{"formula": "CCHCCC adsorbed on RuAl(110) exposing both Al and Ru atoms", "xc": "optB88-vdW//rev-vdW-DF2", "remark": "the same calculation in rev-vdW-DF2 missed its lab check", "energy of formation from CH₄(g) and H₂(g) [eV]": 7.12}
{"formula": "AlH(CH3) adsorbed on Al-terminated γ-TiAl(110) precovered with 3.7 CH3CH(CH3)O per nm²", "case": "lateral cell area: 1.37 nm²", "xc": "r2SCAN+rVV10//rev-vdW-DF2", "remark": "the same calculation in rev-vdW-DF2 missed its lab check on clean surfaces; the layer rearranges into a higher form than its reference, and a lower one may exist; the search may have missed a lower arrangement of the layer; the slab's lower magnetic state isn't used", "formation energy from bulk Al and gaseous CH₄ [eV]": -0.88, "change in adsorption energy relative to the clean surface (positive = weaker binding) [eV]": -0.51}
{"formula": "NH2 adsorbed on Al/Ni-terminated NiAl(110) precovered with 6.4 NH per nm²", "case": "0.94 nm² cell", "xc": "r2SCAN+rVV10//rev-vdW-DF2", "remark": "the same calculation in rev-vdW-DF2 missed its lab check on clean surfaces", "energy of formation from NH₃(g) and H₂(g) [eV]": -0.59, "change in adsorption energy relative to the clean surface (positive = weaker binding) [eV]": -0.13}
{"formula": "Ga vacancy near the interface between Al₂SiO₅ and GaN(0001)", "case": "0.8 Å into the GaN from interface 1, the Ga face, (0001), of GaN against Al2SiO5, at a site bonded to 3 N + 1 O, Fermi level at the VBM of GaN, against α-Ga", "xc": "HISS", "remark": "one site in one model; a hybrid's energy for a metal is a doubtful reference; not checked against measurements", "formation energy, charge state +1 [eV]": 6.16, "formation energy, charge state -1 [eV]": 9.31, "formation energy, charge state -2 [eV]": 11.69, "formation energy, charge state -3 [eV]": 14.80}
{"formula": "PH₂ on the Al/Cu-terminated η2-CuAl(001) surface, with a the longest and b the shortest cell axis", "xc": "rev-vdW-DF2", "remark": "this method missed its lab check", "energy of formation from PH₃(g) and H₂(g) [eV]": -1.26}
{"formula": "one Cl atom replacing one O atom in amorphous In-Ga-Zn oxide (In:Ga:Zn atomic ratio 5:1:6)", "case": "substituting for O that had Zn neighbors at 1.94, 1.97 and 2.03 Å and one In at 2.10 Å, Fermi energy at the conduction band edge, with respect to ½Cl₂ and ½O₂", "xc": "HSE", "remark": "a learned potential made the glass; not checked against measurements; one site in one model; includes a lasting rearrangement of the glass", "formation energy of the defect in the +1 charge state [eV]": 1.19}
{"formula": "atomic N on Si-terminated NbSi₂(101̄2) with 2.0 N per nm² preadsorbed", "case": "lateral cell area: 1.53 nm²", "xc": "r2SCAN+rVV10//rev-vdW-DF2", "remark": "the same calculation in rev-vdW-DF2 missed its lab check on clean surfaces; the surface itself rearranges; the search may have missed a lower arrangement of the layer", "energy of formation from NH₃(g) and H₂(g) [eV]": -0.25, "change in adsorption energy relative to the clean surface (positive = weaker binding) [eV]": 0.02}
{"formula": "Ti(CH3CH(CH3)O)3 adsorbed on Si/Ti-terminated C54-TiSi2(131) (axes a < b < c)", "xc": "r2SCAN+rVV10//rev-vdW-DF2", "remark": "the same calculation in rev-vdW-DF2 missed its lab check", "reaction energy to form it from solid titanium and gaseous CH₄, H₂O and H₂ [eV]": -0.71}
{"formula": "one F atom replacing one O atom in amorphous In-Ga-Zn oxide (In:Ga:Zn atomic ratio 2:1:2)", "case": "O site, pre-defect bonds 1.78/1.91 Å to Ga and 2.15 Å to In, E_F = E_C, vs. ½F₂ and ½O₂", "xc": "DD-PBE0", "remark": "a learned potential made the glass; not checked against measurements; one site in one model", "formation energy of the defect in the +1 charge state [eV]": -0.97}
{"formula": "an O vacancy near the interface of Al2O3 on In-terminated InP(001)", "case": "4.6 Å into the amorphous Al2O3 from interface 1, the upper cation-terminated (001) face of InP against Al2O3, at a site bonded to 3 Al, Fermi level at the VBM of InP, against O2 molecules", "xc": "HSE", "remark": "one site in one model; a charge may be bound only by the small cell; a lower structure may be missing; not checked against measurements", "formation energy, charge state +2 [eV]": 0.89}
{"formula": "C interstitial near the interface of SiO₂ on the (0001) and (000-1) faces of 4H-SiC, model 3", "case": "4.9 Å into the amorphous SiO2 from interface 1, the Si face, (0001), of 4H-SiC against SiO2, bonded to 1 O + 1 Si at charge +2, bonded to 1 O + 2 Si at charge -1, Fermi level at the VBM of 4H-SiC, against graphite", "xc": "HISS", "remark": "one site in one model; not checked against measurements", "formation energy, charge state +1 [eV]": 4.45}
{"formula": "Ru(Me-amd) adsorbed on Ru(10-15) precovered with 13.3 O per nm²", "case": "1.35 nm² cell, Me-amd: N,N'-dimethylacetamidinate", "xc": "r2SCAN+rVV10//rev-vdW-DF2", "remark": "the same calculation in rev-vdW-DF2 missed its lab check on clean surfaces; the layer rearranges into a higher form than its reference, and a lower one may exist; the search may have missed a lower arrangement of the layer", "reaction energy to form it from solid ruthenium and gaseous CH₄, NH₃ and H₂ [eV]": 4.68}
{"formula": "COOH(ads) on CO-precovered Mo(321) with a CO areal density of 9.0 × 10^14 cm⁻²", "case": "lateral cell area: 1.11 nm²", "xc": "RPBE//rev-vdW-DF2", "remark": "the same calculation in rev-vdW-DF2 missed its lab check on clean surfaces; the layer rearranges into a higher form than its reference, and a lower one may exist; the layer has a lower arrangement that the search missed; the search may have missed a lower arrangement of the layer", "reaction energy to form it from the gases H₂O, CH₄ and H₂ [eV]": 2.10, "change in adsorption energy relative to the clean surface (positive = weaker binding) [eV]": 0.88}
{"formula": "HCOO(ads) on CH₂CHCH₂-precovered Rh(211) with a CH₂CHCH₂ areal density of 2.8 × 10^14 cm⁻²", "case": "lateral cell area: 1.07 nm²", "xc": "r2SCAN+rVV10//rev-vdW-DF2", "remark": "the same calculation in rev-vdW-DF2 missed its lab check on clean surfaces; the slab's lower magnetic state isn't used", "reaction energy to form it from the gases H₂O, CH₄ and H₂ [eV]": 1.07, "change in adsorption energy relative to the clean surface (positive = weaker binding) [eV]": 0.30}
{"formula": "S on O's site near the interface of amorphous Al2O3 on monolayer MoS2", "case": "3.6 Å into the amorphous Al2O3 from interface 1, at a site bonded to 3 Al, Fermi level at the VBM of monolayer MoS2, against orthorhombic S8 and O2 molecules", "xc": "HISS", "remark": "one site in one model; includes a wider rearrangement of the stack; not converged with the cell's size; not checked against measurements", "formation energy, charge state +2 [eV]": 2.43}
{"formula": "O vacancy near the interface of amorphous Al₂O₃ on one-layer WSe₂", "case": "in a-Al₂O₃, 1.7 Å from interface 1, site bonded to 3 Al, E_F at the monolayer WSe₂ VBM, referenced to molecular O₂", "xc": "HISS", "remark": "one site in one model; not converged with the cell's size; a lower structure may be missing; not checked against measurements", "formation energy, charge state +2 [eV]": 5.12}